Simulation summary

crystal & symmetry & case & functional & remark & result \\
\hline
Cu$_{2}$SiSe$_{3}$ & P2$_{1}$/c & -1.5% biaxial strain in the (001) plane & PBEsol & - & calculated band-gap energy 0.68 eV \\
VPt2Ge & I4/mmm & - & PBEsol+SOC & not the ground state & net magnetic moment μ 0.30 μB/atom \\
C$_{16}$Cl$_{8}$N$_{2}$ & P$\bar{1}$ & - & rVV10 & - & lowest zone-centre optic mode frequency (negative when imaginary) 35.39 cm⁻¹ \\
MoCo$_{4}$Ga$_{3}$ & I4/mmm & - & PBEsol & - & net magnetic moment μ 0.39 μB/atom \\
Co5PdPt2 & R3m & - & PBEsol+DMFT & - & largest long-lived d-shell local moment in the paramagnetic state 1.378 Bohr magnetons; largest unscreened (instantaneous) d-shell local moment 1.827 Bohr magnetons; mass enhancement m*/m 2.817 \\
YSc$_{3}$In$_{2}$N$_{6}$ & Amm2 & -3.6% biaxial strain in the (001) plane, other dimensions held & r2SCAN & doubtful: two programs disagree under PBEsol & hole effective mass (harmonic mean over directions) 0.687 m_e \\
ScSiSe$_{3}$ & R$\bar{3}$ & +4.5% biaxial strain in the (0001) plane, other dimensions held & HSE06+D3 & - & avg. NN distance r$_{NN}$ 2.392 angstrom; shortest center-to-vertex distance in the Se coordination polyhedron 2.310 angstrom; maximum first-shell bond length around selenium 2.310 angstrom \\
SbGaS$_{2}$Se & Cmc2$_{1}$ & - & r2SCAN+D3(BJ) & - & V/N 25.2 A^3/atom \\
BaCF & C2/m & - & PBEsol & - & calculated lowest direct bandgap 3.344 eV \\
ZrTaNb & P3m1 & -3.6% biaxial strain in the (0001) plane & TM & - & V/N 18.6 A^3/atom \\
Zr$_{2}$PdNi$_{3}$Al$_{2}$ & P3m1 & - & WC & doubtful: the average over energy may be far from the value at the Fermi level itself, and can even change the other way & density of states within about 0.2 eV of the Fermi energy 0.669 states/eV per atom \\
Au$_{2}$Pb$_{3}$ & P6$_{3}$/mmc & -0.5% biaxial strain in the (0001) plane & PET-MAD-S 1.6 (machine-learned potential) & - & energy relative to the unstrained structure 0.268 meV per atom; average in-plane normal stress (+ tensile, − compressive) -0.316 GPa \\
Al2NbW5 & Cmmm & - & PBEsol & - & θ$_{D}$ from elastic constants 316.6 K \\
MnFePtNi & Pmmm & - & PET-OMat-S (machine-learned potential) & - & VRH shear modulus G 71.08 GPa; VRH Young's modulus 175.4 GPa; polycrystalline Poisson's ratio ν (Hill average) 0.234; polycrystalline longitudinal sound velocity 4.183 km/s; polycrystalline transverse sound velocity 2.465 km/s; θ$_{D}$ from elastic constants 346.4 K \\
MgIr$_{2}$Sn$_{2}$ & P4/nmm & - & AM05 & - & V/N 20.0 A^3/atom \\
ScAg2SbS4 & P2/m & - & PET-MAD-S 1.6+D3(BJ) (machine-learned potential) & - & lowest zone-centre optic mode frequency (negative when imaginary) 34.24 cm⁻¹ \\